Calculated properties

## Ru(0001) with one fcc-bound H atom per top-layer Ru atom, N atom (in C12H33HfN4, which has no bond to the surface; bonded to 2 C and Hf; one of 3 alike) of reacted Hf(NEtMe)4 (turned into C12H33HfN4 (with H from the slab, with no bond to the surface)), adsorbate coverage of 0.63 per nm²
r²SCAN on r²SCAN+rVV10 geometries results
remark: other products may be lower; the hole is probably overscreened in this small cell
Bader charge of N with the core hole (hole charge included): -1.21 e
adsorbate Bader electron gain in the core-hole state (overstates charge transfer): 0.37

## one additional N atom incorporated in an amorphous W4N matrix, in one cell, at the highest saddle of the easiest endless path, with nearby atoms W 1.96, W 2.00, W 2.04, W 2.12 Å away
r²SCAN results
remark: a learned potential made the glass
Bader atomic charge q(N): -1.46 e
approximate partial volume of N: 7.7 Å3
maximum host-atom displacement (W atom): 0.39 angstrom

## hydroxylated wurtzite ZnO(0001) surface with 5.6 OH per nm² in bridge sites, N atom (in C4H12GaN2; bonded to 2 C and Ga, and to Zn of the surface) of the adsorbed product of the step O-H* + Ga(NMe2)3 → O-Ga(NMe2)2* + HNMe2, adsorbate coverage of 0.92 per nm²
r²SCAN on r²SCAN+rVV10 geometries results
remark: the slab has an unscreened polarization field; the product may have lower forms
ground-state Bader charge of N: -1.23 e
Bader charge of N with the core hole (hole charge included): -1.19 e
adsorbate Bader electron gain in the core-hole state (overstates charge transfer): 0.27

## bare β-Si3N4(0001), N atom (in C2H6N; bonded to 2 C, and to Si of the surface) of reacted Ti(NMe2)4 (split into C6H18N3Ti (on N and Si) and C2H6N (on Si)), coverage 0.67 per nm²
r²SCAN on r²SCAN+rVV10 geometries results
remark: the surface is metastable, as it has a lower form; other products may be lower
ground-state Bader charge of N: -1.52 e
Bader charge of N with the core hole (hole charge included): -1.32 e
adsorbate Bader electron gain in the core-hole state (overstates charge transfer): 0.21

## OH-terminated m-HfO2(-111) (terminal OH: 2.3 nm⁻², bridging OH: 2.3 nm⁻²), N atom (bonded to H and 2 C, and to Hf of the surface; donating an H bond to O) of intact adsorbed HNEtMe, adsorbate coverage of 0.76 per nm²
r²SCAN on r²SCAN+rVV10 geometries results
ground-state Bader charge of N: -1.24 e
Bader charge of N with the core hole (hole charge included): -1.21 e
adsorbate Bader electron gain in the core-hole state (overstates charge transfer): 0.18

## wurtzite gallium nitride [P6_3mc, no. 186], substitutional Sc on the Ga site complexed with Li at an interstitial site, charge +1, atom: N with 1 Li at 1.90 Å, 3 Ga at 1.98 to 2.00 Å and 1 Sc at 2.08 Å, 1.9 Å from the defect
r²SCAN results
ground-state Bader charge of N: -1.72 e
shift in the QTAIM atomic charge of N from its value in the defect-free crystal: -0.11 e

## hydroxyl-terminated α-Al2O3(0001) at a bridging OH coverage of 15.3 nm⁻², N atom (in a molecule with no bond to the surface; bonded to 2 C and Hf; accepting an H bond from O; one of 4 alike) of intact adsorbed Hf(NEtMe)4, adsorbate coverage of 0.73 per nm²
r²SCAN on r²SCAN+rVV10 geometries results
ground-state Bader charge of N: -1.30 e
Bader charge of N with the core hole (hole charge included): -1.20 e
adsorbate Bader electron gain in the core-hole state (overstates charge transfer): 0.07
range (max − min) of N 1s shifts over like atoms in the initial-state approximation: 0.20 eV

## rutile SnO2(110) hydroxylated to 4.7 terminal OH and 4.7 bridging OH per nm², N atom (in C2H8NOSn; bonded to H, 2 C and Sn; donating an H bond to O) of the adsorbed product of the step (O)2Sn(NMe2)2* + H2O → (O)2Sn(NMe2)(OH)* + HNMe2 (earlier: Sn(NMe2)4 binds at O-H and loses NMe2 as HNMe2, then the grafted group loses NMe2 as HNMe2 to another O-H), adsorbate coverage of 0.78 per nm²
r²SCAN on r²SCAN+rVV10 geometries results
remark: one NMe2 had taken a further hydrogen beforehand, which the equation doesn't show; the product may have lower forms
ground-state Bader charge of N: -1.21 e
Bader charge of N with the core hole (hole charge included): -1.22 e
adsorbate Bader electron gain in the core-hole state (overstates charge transfer): 0.24

## distorted cubic TaN(100) without adsorbates, N atom (bonded to 2 C and Ta; one of 3 alike) of intact adsorbed Ta(NMe2)5, adsorbate coverage of 0.65 per nm²
r²SCAN on r²SCAN+rVV10 geometries results
remark: the thin slab distorts; the surface is metastable, as it has a lower form; partly dissociated, with a bond stretched by over 18%; the hole is probably overscreened in this small cell; a charge-transfer final state, so the main line may lie higher
Bader charge of N with the core hole (hole charge included): -1.18 e
adsorbate Bader electron gain in the core-hole state (overstates charge transfer): 0.75

## clean Cu(111), N atom (bonded to 2 C and Si, and to Cu of the surface) of intact adsorbed SiH3(NMe2), adsorbate coverage of 1.14 per nm²
r²SCAN on r²SCAN+rVV10 geometries results
ground-state Bader charge of N: -1.49 e
Bader charge of N with the core hole (hole charge included): -1.32 e
adsorbate Bader electron gain in the core-hole state (overstates charge transfer): 0.61

## fluorine-passivated Si(100)-2×1 surface with a single F on every dimer atom, N atom (in C2H6N; bonded to 2 C, and to Si of the surface) of reacted Sn(NMe2)4 (split into C6H18FN3Sn (with F from the slab, with no bond to the surface) and C2H6N (on Si)), adsorbate coverage of 0.85 per nm²
r²SCAN on r²SCAN+rVV10 geometries results
remark: other products may be lower
ground-state Bader charge of N: -1.54 e
Bader charge of N with the core hole (hole charge included): -1.35 e
adsorbate Bader electron gain in the core-hole state (overstates charge transfer): 0.23